DFT results

melt-quenched amorphous (SiO2)0.564(TiO2)0.213(BaO)0.16(La2O3)0.064 was studied in r2SCAN+rVV10 (remark: a learned potential made the glass), where its mass density equals 3.716 g/cc, its Young's modulus equals 67.0 GPa, its cation coordination number (mean) equals 5.15, its mean bond distance equals 2.093 Å and its E_form equals -3.22 eV per atom.

melt-quenched amorphous Si45As6Se49 was studied in r2SCAN+rVV10 (remark: a learned potential made the glass), where its mass density equals 3.318 g/cc, its Young's modulus equals 29.1 GPa, its average coordination number equals 2.97, its mean bond distance equals 2.326 Å and its E_form equals -0.240 eV per atom.

Within r2SCAN+rVV10, melt-quenched amorphous La0.91Hf0.09O1.324N0.147 (remark: a learned potential made the glass) is found to have a mass density of 6.443 g/cc, a Young's modulus of 78.6 GPa, a cation coordination number (mean) of 6.08, a mean bond distance of 2.428 Å and an E_form of -3.42 eV per atom.

melt-quenched amorphous Hf0.63Sc0.37O0.726N0.726 was studied in r2SCAN+rVV10 (remark: a learned potential made the glass), where its mass density equals 7.966 g/cc, its Young's modulus equals 162 GPa, its cation coordination number (mean) equals 5.71, its mean bond distance equals 2.135 Å and its E_form equals -2.73 eV per atom.

melt-quenched amorphous (ZnO)0.378(Ga2O3)0.176(In2O3)0.176(GeO2)0.27 was studied in r2SCAN+rVV10 (remark: a learned potential made the glass), where its mass density equals 5.584 g/cc, its Young's modulus equals 92.2 GPa, its cation coordination number (mean) equals 4.71, its mean bond distance equals 1.974 Å and its E_form equals -1.79 eV per atom.

Within r2SCAN+rVV10, melt-quenched amorphous Si0.94Y0.06O1.09N0.587 (remark: a learned potential made the glass) is found to have a mass density of 2.807 g/cc, a Young's modulus of 127 GPa, a cation coordination number (mean) of 4.10, a mean bond distance of 1.734 Å and an E_form of -2.25 eV per atom.

melt-quenched amorphous Si0.51B0.49O0.77N0.656 was studied in r2SCAN+rVV10 (remark: a learned potential made the glass), where its mass density equals 2.264 g/cc, its Young's modulus equals 95.0 GPa, its cation coordination number (mean) equals 3.48, its mean bond distance equals 1.572 Å and its E_form equals -1.84 eV per atom.

melt-quenched amorphous Hf0.6Si0.4O0.8N0.8 was studied in r2SCAN+rVV10 (remark: a learned potential made the glass), where its mass density equals 7.280 g/cc, its Young's modulus equals 151 GPa, its cation coordination number (mean) equals 5.14, its mean bond distance equals 2.000 Å and its E_form equals -2.37 eV per atom.

amorphous Si65Al30Y5 oxynitride with 62% N was studied in r2SCAN+rVV10 (remark: a learned potential made the glass), where its mass density equals 3.110 g/cc, its Young's modulus equals 182 GPa, its cation coordination number (mean) equals 4.21, its mean bond distance equals 1.806 Å and its E_form equals -1.86 eV per atom.

a-Ni50Ti25B25 (at.%) was studied in r²SCAN (remark: a learned potential made the glass), where its mass density equals 6.825 g/cc, its average coordination number equals 11.6, its mean bond distance equals 2.458 Å and its E_form equals -0.352 eV per atom.

Within r2SCAN+rVV10, amorphous Si90B10 oxynitride with 20% N (remark: a learned potential made the glass) is found to have a mass density of 2.204 g/cc, a Young's modulus of 79.0 GPa, a cation coordination number (mean) of 3.86, a mean bond distance of 1.630 Å and an E_form of -2.45 eV per atom.

Within r2SCAN+rVV10, melt-quenched amorphous Si17Te55Se28 (remark: a learned potential made the glass) is found to have a mass density of 4.703 g/cc, a Young's modulus of 16.9 GPa, an average coordination number of 2.41, a mean bond distance of 2.544 Å and an E_form of -0.0860 eV per atom.

Within r2SCAN+rVV10, amorphous Ge25In20As6Se49 (remark: a learned potential made the glass) is found to have a mass density of 5.204 g/cc, a Young's modulus of 33.0 GPa, an average coordination number of 3.30, a mean bond distance of 2.598 Å and an E_form of -0.297 eV per atom.

amorphous Si62Y22Al16 oxynitride with 25% N was studied in r2SCAN+rVV10 (remark: a learned potential made the glass), where its mass density equals 3.313 g/cc, its Young's modulus equals 116 GPa, its cation coordination number (mean) equals 4.53, its mean bond distance equals 1.893 Å and its E_form equals -2.69 eV per atom.

Within r2SCAN+rVV10, amorphous Si53Al19Y18Zr10 oxynitride with 30% N (remark: a learned potential made the glass) is found to have a mass density of 3.707 g/cc, a Young's modulus of 135 GPa, a cation coordination number (mean) of 4.76, a mean bond distance of 1.937 Å and an E_form of -2.63 eV per atom.

melt-quenched amorphous Si7Sb32Te61 was studied in r2SCAN+rVV10 (remark: a learned potential made the glass), where its mass density equals 5.579 g/cc, its Young's modulus equals 21.4 GPa, its average coordination number equals 2.65, its mean bond distance equals 2.823 Å and its E_form equals -0.00201 eV per atom.

Within r²SCAN, a-W50Co12B38 (remark: a learned potential made the glass) is found to have a mass density of 14.84 g/cc, an average coordination number of 11.4, a mean bond distance of 2.534 Å and an E_form of 0.0149 eV per atom.

amorphous Hf91Al9 oxynitride with 50% N was studied in r2SCAN+rVV10 (remark: a learned potential made the glass), where its mass density equals 9.685 g/cc, its Young's modulus equals 171 GPa, its cation coordination number (mean) equals 5.84, its mean bond distance equals 2.123 Å and its E_form equals -2.64 eV per atom.

Within r2SCAN+rVV10, melt-quenched amorphous (SiO2)0.71(B2O3)0.183(ZnO)0.107 (remark: a learned potential made the glass) is found to have a mass density of 2.333 g/cc, a Young's modulus of 46.8 GPa, a cation coordination number (mean) of 3.66, a mean bond distance of 1.584 Å and an E_form of -2.73 eV per atom.

Within r2SCAN+rVV10, melt-quenched amorphous Si0.52Al0.31B0.17O0.67N0.726 (remark: a learned potential made the glass) is found to have a mass density of 2.802 g/cc, a Young's modulus of 162 GPa, a cation coordination number (mean) of 3.93, a mean bond distance of 1.717 Å and an E_form of -1.92 eV per atom.

melt-quenched amorphous Si0.56Sr0.28Ba0.16O0.654N0.604 was studied in r2SCAN+rVV10 (remark: a learned potential made the glass), where its mass density equals 3.894 g/cc, its Young's modulus equals 76.9 GPa, its cation coordination number (mean) equals 5.18, its mean bond distance equals 2.276 Å and its E_form equals -2.21 eV per atom.

a-Fe48Co29Hf5B18 was studied in r²SCAN (remark: a learned potential made the glass), where its mass density equals 8.367 g/cc, its average coordination number equals 12.2, its mean bond distance equals 2.491 Å and its E_form equals -0.0177 eV per atom.

amorphous Si63Al37 oxynitride with 58% N was studied in r2SCAN+rVV10 (remark: a learned potential made the glass), where its mass density equals 2.998 g/cc, its Young's modulus equals 197 GPa, its cation coordination number (mean) equals 4.13, its mean bond distance equals 1.765 Å and its E_form equals -1.89 eV per atom.

melt-quenched amorphous Si11.5As24Se23.2S41.3 was studied in a learned potential, where its mass density equals 2.971 g/cc, its total atomic number density equals 33.89 atoms/nm³ and its average coordination number equals 2.472.

Within r2SCAN+rVV10, melt-quenched amorphous (SiO2)0.837(B2O3)0.163 (remark: a learned potential made the glass) is found to have a mass density of 2.117 g/cc, a Young's modulus of 51.8 GPa, a cation coordination number (mean) of 3.71, a mean bond distance of 1.562 Å and an E_form of -2.86 eV per atom.

Within a learned potential, melt-quenched amorphous (Al2O3)0.333(SiO2)0.667 is found to have a mass density of 2.465 g/cc, a total atomic number density of 73.51 atoms/nm³ and a mean coordination number (CN) of cations of 4.15.

melt-quenched amorphous (HfO2)0.913(Lu2O3)0.087 was studied in r2SCAN+rVV10 (remark: a learned potential made the glass), where its mass density equals 9.372 g/cc, its Young's modulus equals 146 GPa, its cation coordination number (mean) equals 6.36, its mean bond distance equals 2.127 Å and its E_form equals -3.74 eV per atom.

melt-quenched amorphous (SiO2)0.718(K2O)0.192(P2O5)0.09 was studied in r2SCAN+rVV10 (remark: a learned potential made the glass), where its mass density equals 2.338 g/cc, its Young's modulus equals 41.0 GPa, its cation coordination number (mean) equals 4.98, its mean bond distance equals 2.154 Å and its E_form equals -2.77 eV per atom.

Within r2SCAN+rVV10, amorphous Si25Ag20Ga5S50 (remark: a learned potential made the glass) is found to have a mass density of 3.709 g/cc, a Young's modulus of 39.9 GPa, an average coordination number of 3.75, a mean bond distance of 2.413 Å and an E_form of -0.386 eV per atom.

amorphous As5Te90Se5 was studied in r2SCAN+rVV10 (remark: a learned potential made the glass), where its mass density equals 5.625 g/cc, its Young's modulus equals 18.0 GPa, its average coordination number equals 2.34, its mean bond distance equals 2.813 Å and its E_form equals 0.121 eV per atom.

melt-quenched amorphous (Ta2O5)0.333(TiO2)0.4(PbO)0.267 was studied in r2SCAN+rVV10 (remark: a learned potential made the glass), where its mass density equals 7.019 g/cc, its Young's modulus equals 83.6 GPa, its cation coordination number (mean) equals 5.87, its mean bond distance equals 2.102 Å and its E_form equals -2.90 eV per atom.

B–Si–O–N glass (18.5 at.% B, 18.5 at.% Si, 59.9 at.% O and 3.2 at.% N) was studied in r2SCAN+rVV10 (remark: a learned potential made the glass), where its mass density equals 1.996 g/cc, its Young's modulus equals 40.6 GPa, its cation coordination number (mean) equals 3.48, its mean bond distance equals 1.518 Å and its E_form equals -2.65 eV per atom.